1. the reaction CH3CH(CH3)NH2* → CH3CH(CH3)NH* + H* on Al/Cu-terminated θ-CuAl2(101): harmonic transition-state theory on r²SCAN+rVV10//rev-vdW-DF2 (remark: the same calculation in rev-vdW-DF2 missed its lab check on barriers) log10 of the forward rate constant in s⁻¹ (200 °C) 2.9, log10 of the forward rate constant in s⁻¹ (300 °C) 4.7, log10 of the forward rate constant in s⁻¹ (400 °C) 5.9, log10 of the backward rate constant in s⁻¹ (300 °C, per site at unit coverages) 0.1, log10 of the reaction probability per collision from the gas (300 °C) -1.0
2. AlGaSb$_2$ (P-4m2), substitutional barium on the gallium site (BaGa), ordered compound, μ$_i$ set to the pure elements: r²SCAN+rVV10 with HSE06 band edges (remark: not converged with the cell's size; not checked against measurements) formation energy with Fermi level in mid gap 0.64 eV, most stable charge with Fermi level in mid gap -1 e
3. bixbyite In$_2$O$_3$ (Ia-3), silicon–oxygen complex ($\mathrm{Si_{In}}$–$\mathrm{O_{i}}$), charge -1, C1 symmetry, local vibrational mode: the highest of 6 found about its light atoms, mainly a stretch of Si-O: r2SCAN (remark: its lab check passed, but had no case like this; further local modes may be missing) harmonic wavenumber 965 cm-1, harmonic wavenumber (³⁰Si in place of ²⁸Si at the defect's Si) 958 cm-1, harmonic wavenumber (¹⁸O in place of ¹⁶O at the defect's O) 929 cm-1, harmonic wavenumber (¹⁸O in place of ¹⁶O at an O 1.66 Å from the defect's Si) 963 cm-1
4. amorphous mixed oxide of indium, gallium and zinc in the atomic proportions 2:2:1, O atom (bonded to 2 In and 1 Ga; 3.21 Å from the defect) at interstitial H (charge -1; as a hydroxyl; nearest metals In at 2.6 Å, Ga at 2.7 Å, In at 2.8 Å, Ga at 2.8 Å and In at 2.8 Å): r2SCAN (remark: such values missed their lab check; a learned potential made the glass; metals trap two of the electrons, and in HSE06 such forms are almost never as stable as charge +1; includes a lasting rearrangement of the glass) quadrupole coupling C_Q of ¹⁷O 4.17 MHz, field-gradient asymmetry η 0.19
5. beta-Ga$_2$O$_3$, zinc–gallium complex ($\mathrm{Zn_{Ga}}$–$\mathrm{Ga_{i}}$), charge +2, on the Ga site with 4 O at 1.84 to 1.87 Å, atom: Ga with 4 O at 1.81 to 1.94 Å, part of the defect: PBEsol ΔSCF on r²SCAN geometries (remark: such values missed their lab check, which had only other elements) core-level Ga 2p binding-energy shift (relative to the mean over Ga's sites in the perfect crystal) 1.08 eV
6. the gas-phase ion-pair formation e⁻ + Htriaz → (CH3)2CHNN⁻ (as loosely held pieces) + NHiPr⁺ (rearranged) + e⁻, parent molecule: 1,3-diisopropyltriazene: CCSD(T)//ωB97X-D3(BJ) (remark: not checked against measurements) thermochemical threshold energy at 0 K 6.09 eV
7. alpha-Al2O3 (R-3c), La on Al's site next to Si on Al's site, charge 0, spin 1/2, about C1 symmetry, nucleus: O with 1 Si at 1.72 Å and 3 Al at 1.92 to 2.09 Å, 1.72 Å from the atom with the most spin: HSE06 (remark: this charge is never the stable one; the sign means little, as η is near 1) quadrupole coupling eQVzz/h of ¹⁷O 3.07 MHz, field-gradient asymmetry η 0.98
8. AlH(CH$_3$)$_2$* dissociation into Al(CH$_3$)$_2$* and H* on Al-terminated Al$_3$Ta(110) with 5.7 preadsorbed I atoms per nm², supercell area of 1.4 nm²: harmonic transition-state theory on rev-vdW-DF2 (remark: this method missed its lab check on clean surfaces' barriers; an adsorbed state may be short-lived) log10 of the forward rate constant in s⁻¹ (200 °C) 8.8, log10 of the forward rate constant in s⁻¹ (300 °C) 9.4, log10 of the forward rate constant in s⁻¹ (400 °C) 9.8, log10 of the backward rate constant in s⁻¹ (300 °C, per site at unit coverages) 5.2
9. interstitial-type O defect near the boundary of non-crystalline HfO$_2$ on non-crystalline InGaZn$_4$O$_7$, in InGaZn$_4$O$_7$ (amorphous), d = 5.1 Å from interface 2, bonded neighbours 2 Ga + 2 Zn and 2 Ga + 2 Zn in charge states 0 and -2, respectively: HSE06 (remark: one site in one model; a metastable level; the defect moves or rebonds away from this site; this method missed its lab check) transition level above valence band of amorphous InGaZn4O7 (-1/-2) 1.42 eV, transition level below conduction band of amorphous InGaZn4O7 (-1/-2) 1.05 eV, transition level above valence band of amorphous HfO2 (-1/-2) 1.45 eV, transition level below conduction band of amorphous HfO2 (-1/-2) 4.10 eV
10. one Al adatom on the Cu(100) surface biaxially compressed by 3%: transition-state theory on PBEsol with r²SCAN+rVV10's prefactor (remark: not checked against measurements) rate per path of hopping in the easiest direction (25 °C) 15000 s⁻¹, rate per path of hopping in the easiest direction (100 °C) 810000 s⁻¹, rate per path of hopping in the easiest direction (250 °C) 7.7e+07 s⁻¹, rate per path of hopping in the easiest direction (400 °C) 9.6e+08 s⁻¹
11. Au/Os(0001) (single adatom): r²SCAN+rVV10 distance to the nearest Os atom (at the easiest hop's saddle) 2.62 Å, height above the clean surface's outermost atom (at the easiest hop's saddle) 2.21 Å, Bader charge (at the easiest hop's saddle) -0.19 e, magnitude of its Hirshfeld spin moment (at the easiest hop's saddle) 0.00 μB
12. adsorbate-free Al(111) surface, ordered monolayer of the alcohol C8H18O (R-OH → RO* + ½ H2, R = octyl), packing density 4.84 molecules/nm², 1 per supercell: rev-vdW-DF2 (remark: not checked against measurements) work function of the uncoated surface 4.30 eV